Simulation summary

crystal	symmetry	system	method	remark	result
gaseous Be(OH)2	-	name: dihydroxoberyllium	ωB97M-V without VV10//ωB97X-D3(BJ)	-	electric dipole moment 1.61 D
an isolated pair of neutral Ca and Ir atoms	-	lowest electronic state found	scalar-relativistic r2SCAN	-	energy gap between the two lowest electronic configurations found at 1.8 Å 0.92 eV; energy gap between the two lowest electronic configurations found at 2 Å 0.33 eV
the gas-phase dissociative ionization e⁻ + AlCl(OiPr) → Al(OiPr) + Cl⁺ + 2 e⁻	-	-	B2GP-PLYP-D3(BJ)//ωB97X-D3(BJ)	not checked against measurements	thermochemical reaction threshold ΔE(0 K) 15.86 eV
the aqueous oxidation of the Ge-Si bond of Ge(OH)2F-SiH3 (a cluster model of SiGe) by peracetic acid	-	3 further explicit waters, etchant at 1 mol/L, multistep oxidation	ωB97M-V/SMD//B3LYP-D4	this method missed its lab check	Gibbs energy change ΔG for forming the prereaction complex from the separated reactants at 25 °C 17.4 kJ mol⁻¹; G(adduct intermediate) − G(separated reactants) at 25 °C 40.5 kJ mol⁻¹; relative free energy ΔG of transition state 2 (H transfer accompanying Si–O formation and rupture of Ge–Si and O–O) at 25 °C with the separated reactants taken as zero 75.4 kJ mol⁻¹; Gibbs energy ΔG of the post-reactive complex relative to the reactants at infinite separation (25 °C) -422.5 kJ mol⁻¹
low-density amorphous InGaZnO4 (5.24 g/cm³)	-	H atom (neighbours Zn at 1.81 Å (which has 3 O), In at 1.97 Å (4 O); nearest O at 2.79 and 2.97 Å) at an O vacancy holding one H (charge +1; as H on metal; the missing O was bonded to 1 In, 1 Ga and 1 Zn; nearest metals Zn at 1.9 Å, In at 2.2 Å, Zn at 2.7 Å, Ga at 2.9 Å and In at 3.2 Å)	LAK on r2SCAN geometries	such values missed their lab check, which had only other elements; a learned potential made the glass	²H quadrupole coupling constant C_Q 0.055 MHz; electric-field-gradient (EFG) asymmetry η 0.08
β-Ta2H	C222	r2SCAN structure, axes a < b < c	HSE06 hybrid DFT	-	G/A (ballistic) across (111) 0.807 ×10¹⁵ S/m²
electron-impact dissociative attachment of AlHFCl gas forming AlFCl and H⁻	-	-	PBE0-D3(BJ)//ωB97X-D3(BJ)	not checked against measurements	thermochemical reaction threshold ΔE(0 K) 2.81 eV
the reaction MoCp2Cl2* + SiH3* → MoCp2Cl* + SiH3Cl* on Mo(110)	-	-	RPBE//rev-vdW-DF2	the barrier may be far too high, as the path may not begin at the reactant's lowest pose; only an estimate, as no saddle converged	activation barrier from reactants adsorbed at infinite separation 1.99 eV